{"formula": "NH3(a) + F(a) → NH2(a) + HF(a) on NiSi2(111) (Si-terminated)", "xc": "r²SCAN+rVV10//rev-vdW-DF2", "remark": "not checked against measurements", "ΔE_rxn (species adsorbed separately) [eV]": 1.52}
{"formula": "a-HfO2 with a surface OH coverage of 6.7 per nm²", "case": "reaction O-H* + MoOF4 → O-MoOF3* + HF, 1.19 nm² cell, gas at 10 Pa", "xc": "transition-state theory on optB88-vdW//r²SCAN+rVV10", "remark": "r2SCAN+rVV10 missed its lab check on sticking probabilities; one patch of a glass that a learned potential made; the products lie above the transition state; the saddle covers only part of the step", "lg of the reactive collision probability at the surface at 250 °C": 0.0}
{"formula": "the gas-phase dissociative ionization e⁻ + GaMe2(vinyl) → GaMe(vinyl) + CH3⁺ + 2 e⁻", "xc": "PBE0-D3(BJ)//ωB97X-D3(BJ)", "remark": "not checked against measurements", "thermochemical threshold at 0 K [eV]": 13.15}
{"formula": "the reaction ScCp2Cl* + Al(C2H5)2* → ScCp2* + Al(C2H5)2Cl* on Al/Sc-terminated Al3Sc(111)", "xc": "r²SCAN+rVV10//rev-vdW-DF2", "remark": "this method puts whole depositions too far uphill", "ΔE_rxn (species adsorbed separately) [eV]": 0.12}
{"formula": "gaseous [MgF2]2", "case": "name: magnesium difluoride dimer", "xc": "ωB97X-D3(BJ)", "Mg-Mg internuclear distance [Å]": 2.854, "minimum Mg-F distance [Å]": 1.756}
{"formula": "non-crystalline Ga2O3", "case": "O atom (bonded to 3 Ga; 2.73 Å from the defect) at interstitial H (charge -1; as H on metal; nearest metals Ga at 1.6 Å, Ga at 2.2 Å, Ga at 2.5 Å, Ga at 2.6 Å and Ga at 3.2 Å)", "xc": "HSE06 on r²SCAN geometries", "remark": "such values missed their lab check; a learned potential made the glass; usually not the lowest form at this charge; includes a lasting rearrangement of the glass", "nuclear quadrupole coupling constant C_Q of ¹⁷O [MHz]": 3.51}
{"formula": "vapor-phase elimination of atomic F from MoF4(OH) to give MoF3(OH)", "xc": "ωB97M-V//ωB97X-D3(BJ)", "remark": "not checked against measurements", "D_0 [eV]": 4.24}
{"formula": "the reaction Ni(dmap)* → Ni(CH3N(CH3)CH2C(CH3)O)* + H* on Ni-terminated δ-Ni2Si(100) (axes b < a < c)", "case": "dmap: 1-dimethylamino-2-propoxide", "xc": "harmonic transition-state theory on optB88-vdW//rev-vdW-DF2", "remark": "the same calculation in rev-vdW-DF2 missed its lab check on barriers", "decadic logarithm of the forward rate coefficient in s⁻¹ at 200 °C": 5.8, "decadic logarithm of the forward rate coefficient in s⁻¹ at 300 °C": 7.2, "decadic logarithm of the forward rate coefficient in s⁻¹ at 400 °C": 8.2, "log10 of the reverse rate constant in s⁻¹ at 300 °C, per site at unit coverages": 9.6}
{"formula": "monoclinic ZrO2", "sg": "P21/c", "case": "Si on Zr's site next to interstitial H, charge +1, atom: Zr with 7 O at 2.03 to 2.52 Å, 3.1 Å from the defect", "xc": "PBEsol ΔSCF on r²SCAN geometries", "remark": "such values missed their lab check, which had only other elements", "E_B(Zr 3d) − E_B(Zr 3d, perfect crystal) [eV]": 0.53}
{"formula": "the gas-phase reaction Al(N(CH3)2)F2 → Al(CH3N)F2 + CH3", "xc": "RPBE//PBE0-D3(BJ)", "remark": "not checked against measurements", "heat of reaction, ΔH, at 298 K [kJ mol⁻¹]": 327.6}
{"formula": "gas-phase reaction TaCl4(dmae) → TaCl4 + dmae", "case": "dmae: 2-dimethylaminoethoxo", "xc": "PBE0-D3(BJ)", "Ta-O bond length to the leaving ligand in the reactant [Å]": 1.870, "Ta-N bond length to the leaving ligand in the reactant [Å]": 2.471, "total bond order to the leaving ligand (Wiberg-Mayer analysis)": 1.36, "Q_Bader(L), L = leaving ligand, reactant geometry [e]": -0.39, "electronic bond dissociation energy without fragment relaxation [kJ mol⁻¹]": 614}
{"formula": "layer of Cl adatoms on the (111) surface of Ir", "case": "1.03 nm² cell", "xc": "r²SCAN+rVV10//rev-vdW-DF2", "average formation energy per adsorbed species at 9.7 per square nanometre, relative to Cl2 in the gas phase [eV]": -1.69, "average formation energy per adsorbed species at 10.7 per square nanometre, relative to Cl2 in the gas phase [eV]": -1.57, "average formation energy per adsorbed species at 11.6 per square nanometre, relative to Cl2 in the gas phase [eV]": -1.45, "average formation energy per adsorbed species at 15.5 per square nanometre, relative to Cl2 in the gas phase [eV]": -0.89}